Calculated properties

* Lu3YO6 (space group R3), temperature: 300: r2SCAN lattice thermal conductivity along [001] at 300 K obtained by solving the BTE with r2SCAN force constants 10.93 W/(m K)
* cubic AcAlO3 (space group Pm-3m, No. 221), temperature: 300: r2SCAN lattice thermal conductivity along [001] at 300 K obtained by solving the BTE with r2SCAN force constants 15.78 W/(m K)